Simulation summary

As1 Nb1 P1 Ta1 (space group Imm2, #44), under biaxial strain of -2.4% in the (010) plane; PBEsol; lattice constant a: 3.266 Å; lattice constant b: 3.484 Å; lattice constant c: 11.16 Å; density: 9.927 g/cm³; mean distance to the nearest neighbour: 2.515 Å; shortest distance from P to its first shell of neighbours: 2.477 Å
Mo1 Se2 Te2 W1 (space group P-6m2, #187), [1-100] axis strained uniaxially by +2.25%; rVV10; lattice constant a: 3.523 Å; lattice constant c: 13.68 Å; density: 7.937 g/cm³; mean distance to the nearest neighbour: 2.671 Å; shortest distance from W to its first shell of neighbours: 2.600 Å; longest distance from W to its first shell of neighbours: 2.620 Å